DFT-r2SCAN run on rhombohedral AlNi16La2 [R3m, No. 160] finished: average Bader volume per La atom = 19.0 Å3, average Bader volume per Ni atom = 12.5 Å3, average Bader volume per Al atom = 6.1 Å3
r2SCAN+U+rVV10 run on tetragonal Mn2K3I2Cl5 [I4/mmm, No. 139] finished: average Bader volume per K atom = 22.0 Å3, average Bader volume per Mn atom = 11.3 Å3, average Bader volume per I atom = 54.1 Å3, average Bader volume per Cl atom = 29.6 Å3
DFT-r2SCAN run on tetragonal Ga7PtLa2 [P-4m2, No. 115] finished: average Bader volume per La atom = 22.8 Å3, average Bader volume per Pt atom = 24.6 Å3, average Bader volume per Ga atom = 18.5 Å3
DFT-r2SCAN run on Ba2AlIr3O12 [R-3m] finished: average Bader volume per Ba atom = 27.2 Å3, average Bader volume per Al atom = 3.0 Å3, average Bader volume per Ir atom = 10.8 Å3, average Bader volume per O atom = 13.0 Å3
r2SCAN+rVV10 run on monoclinic C2H2BrN3Zn [P2_1/c, No. 14] finished: average Bader volume per Zn atom = 12.4 Å3, average Bader volume per C atom = 8.8 Å3, average Bader volume per N atom = 13.6 Å3, average Bader volume per H atom = 6.1 Å3, average Bader volume per Br atom = 43.1 Å3
DFT-r2SCAN run on tetragonal AgPt9Nb2 [P4/mmm, No. 123] finished: average Bader volume per Nb atom = 11.5 Å3, average Bader volume per Pt atom = 16.8 Å3, average Bader volume per Ag atom = 14.0 Å3
r2SCAN+rVV10 run on rhombohedral AlGeTe [R-3m, No. 166] finished: average Bader volume per Al atom = 9.2 Å3, average Bader volume per Ge atom = 27.9 Å3, average Bader volume per Te atom = 47.2 Å3
DFT-r2SCAN run on NbCrSi4 [C2/m] finished: average Bader volume per Nb atom = 13.2 Å3, average Bader volume per Cr atom = 10.5 Å3, average Bader volume per Si atom = 13.8 Å3
DFT-r2SCAN run on monoclinic Pt2Rh3Co [C2/m, No. 12] finished: average Bader volume per Co atom = 10.1 Å3, average Bader volume per Rh atom = 14.0 Å3, average Bader volume per Pt atom = 16.0 Å3
r2SCAN+rVV10 run on monoclinic ZrPdBaSe3 [P2_1/m, No. 11] finished: average Bader volume per Ba atom = 26.0 Å3, average Bader volume per Pd atom = 19.4 Å3, average Bader volume per Zr atom = 13.5 Å3, average Bader volume per Se atom = 29.1 Å3
DFT-r2SCAN run on ThSi [Pnma] finished: average Bader volume per Th atom = 25.4 Å3, average Bader volume per Si atom = 23.3 Å3
DFT-r2SCAN run on monoclinic Pd3NiZr2HfAs4 [Pm, No. 6] finished: average Bader volume per Hf atom = 13.9 Å3, average Bader volume per Zr atom = 13.9 Å3, average Bader volume per Ni atom = 13.2 Å3, average Bader volume per Pd atom = 18.5 Å3, average Bader volume per As atom = 21.1 Å3
DFT-r2SCAN run on orthorhombic In2ScSr [Pmma, No. 51] finished: average Bader volume per Sr atom = 21.4 Å3, average Bader volume per Sc atom = 14.0 Å3, average Bader volume per In atom = 36.6 Å3
DFT-r2SCAN run on monoclinic Pr3Si2S8Br [C2/c, No. 15] finished: average Bader volume per Pr atom = 19.8 Å3, average Bader volume per Si atom = 5.2 Å3, average Bader volume per S atom = 28.2 Å3, average Bader volume per Br atom = 38.1 Å3
DFT-r2SCAN run on monoclinic EuCO3F [C2, No. 5] finished: average Bader volume per Eu atom = 14.6 Å3, average Bader volume per C atom = 2.9 Å3, average Bader volume per O atom = 13.1 Å3, average Bader volume per F atom = 12.2 Å3
r2SCAN+rVV10 run on triclinic C22H22O4 [P-1, No. 2] finished: average Bader volume per C atom = 9.8 Å3, average Bader volume per H atom = 6.3 Å3, average Bader volume per O atom = 15.6 Å3
DFT-r2SCAN run on tetragonal Al3Pt12Nb [P4/mmm, No. 123] finished: average Bader volume per Nb atom = 11.3 Å3, average Bader volume per Pt atom = 17.7 Å3, average Bader volume per Al atom = 5.4 Å3
r2SCAN+rVV10 run on monoclinic PaSr2Cs3Se6 [C2/m, No. 12] finished: average Bader volume per Cs atom = 38.9 Å3, average Bader volume per Sr atom = 19.9 Å3, average Bader volume per Pa atom = 20.2 Å3, average Bader volume per Se atom = 40.5 Å3
DFT-r2SCAN run on monoclinic PdLa4C [C2/c, No. 15] finished: average Bader volume per La atom = 29.9 Å3, average Bader volume per Pd atom = 35.5 Å3, average Bader volume per C atom = 18.6 Å3
DFT-r2SCAN run on tetragonal Rh9WNb2 [P4/mmm, No. 123] finished: average Bader volume per Nb atom = 12.0 Å3, average Bader volume per W atom = 13.1 Å3, average Bader volume per Rh atom = 15.0 Å3
DFT-r2SCAN run on monoclinic CuRh5 [Cm, No. 8] finished: average Bader volume per Rh atom = 14.1 Å3, average Bader volume per Cu atom = 10.7 Å3
r2SCAN+rVV10 run on LaMg8Sb6 [R-3] finished: average Bader volume per La atom = 24.1 Å3, average Bader volume per Mg atom = 8.0 Å3, average Bader volume per Sb atom = 53.5 Å3
DFT-r2SCAN run on Cu5Au [Amm2] finished: average Bader volume per Cu atom = 11.7 Å3, average Bader volume per Au atom = 17.4 Å3
r2SCAN+rVV10 run on orthorhombic SnAuYTe3 [Cmcm, No. 63] finished: average Bader volume per Y atom = 16.1 Å3, average Bader volume per Au atom = 24.9 Å3, average Bader volume per Sn atom = 25.3 Å3, average Bader volume per Te atom = 35.3 Å3